DFT results

Calculations on Cu substituting for Au (next to 11 Au and 1 Ti) in TiAu8 [I4/mmm] (1 in 24) with r²SCAN yield an energy of substitution of 0.05 eV.
With HSE06, we obtain for Br_O in delafossite AgAlO₂ [R3̄m] (substituted fraction x = 1/14) an energy of substitution of 5.17 eV.